Computed values

transition-state theory on optB88-vdW//r2SCAN+rVV10 predicts that the reaction O-[C3H9Si]* + Ru(EtCp)(NC4H4) → O-Ru(NC4H4)* + [C3H9Si]EtCp (Ru(EtCp)(NC4H4) = (ethylcyclopentadienyl)(pyrrolyl)ruthenium) at a full inhibitor layer of (dimethylamino)trimethylsilane (bound by SiMe3(NMe2) + H* → SiC3H9* + C2H7N; 2.8 per nm²) on non-crystalline SiO₂ with 4.1 surface OH groups per square nanometer (A = 1.45 nm², P = 10 Pa) (remark: not checked against measurements; from a constrained structure, not a true saddle; one patch of a glass that a learned potential made; the slab has a lower form; with estimated vibrations) has a log10[k(250 °C)/s⁻¹] for the adsorbed precursor state reacting of -31.7. rev-vdW-DF2//r2SCAN+rVV10 predicts that the reaction Mo(MeCp)(CO)2(NO) → O* + C8H7MoNO2* (Mo(MeCp)(CO)2(NO) = dicarbonyl(methylcyclopentadienyl)(nitrosyl)molybdenum) at a full inhibitor layer of aniline (bound by aniline → C6H6N* + ½ H2; 4.5 per nm²), less one molecule per cell, on TiN(100) (clean surface) (1.78 nm² of surface per supercell) (remark: not checked against measurements; other bonds change too) has a ΔE_rxn (separated reactants → adsorbed products) of -2.59 eV. transition-state theory on optB88-vdW//r2SCAN+rVV10 predicts that tetrakis(dimethylamido)hafnium adsorbed on a full inhibitor layer of FC6H4NH2 (bound by FC6H4NH2 + OH* → C6H5NF* + H2O; 3.3 per nm²) on non-crystalline HfO₂ with 6.7 surface OH groups per square nanometer (A = 1.19 nm², P = 10 Pa) (remark: not checked against measurements; one patch of a glass that a learned potential made; with estimated vibrations) has a common logarithm of the fraction of sites occupied by the intact molecule at equilibrium at 250 °C, disregarding reactions of -5.2. transition-state theory on rev-vdW-DF2//r2SCAN+rVV10 gives the reaction Hf(NMe2)4 → C8H23HfN4* + H* (by C-H scission; Hf(NMe2)4 = tetrakis(dimethylamido)hafnium) at a full inhibitor layer of phenol (bound by phenol → C6H5O* + ½ H2; 2.7 per nm²) on clean (110) surface of tungsten (A = 1.48 nm², P = 10 Pa) (remark: not checked against measurements; a product has no bond to the surface, and might desorb; assumes that the H is carried off; with estimated vibrations) a log10 of the net rate per site in s⁻¹ at 150 °C, ignoring competing reactions of -5.7, a log10 of the net rate per site in s⁻¹ at 250 °C, ignoring competing reactions of -5.9 and a log10 of the net rate per site in s⁻¹ at 350 °C, ignoring competing reactions of -6.0. rev-vdW-DF2//r2SCAN+rVV10 gives the reaction Al(iBu)3 → C12H26Al* + H* (by C-H scission; Al(iBu)3 = triisobutylaluminium) at a full inhibitor layer of aniline (bound by aniline → C6H6N* + ½ H2; 5.4 per nm²) on clean (111) surface of copper (1.48 nm² of surface per supercell) (remark: not checked against measurements; a surface atom is drawn up, over an unknown barrier; other bonds change too) a ΔE_rxn (separated reactants → adsorbed products) of 0.96 eV. r2SCAN+rVV10 predicts that the reaction CoCp2 → C10H9Co* + H* (by C-H scission; CoCp2 = bis(cyclopentadienyl)cobalt) at a full inhibitor layer of (dimethylamino)trimethylsilane (bound by SiMe3(NMe2) → SiC5H14N* + ½ H2; 1.9 per nm²), less one molecule per cell, on clean (0001) surface of ruthenium (1.57 nm² of surface per supercell) (remark: an unconfirmed saddle) has a C–H distance of the forming or breaking bond in the activated complex of 1.50 Å, a H–Ru distance of the forming or breaking bond in the activated complex of 1.67 Å and a C–Ru distance of the forming or breaking bond in the activated complex of 2.06 Å.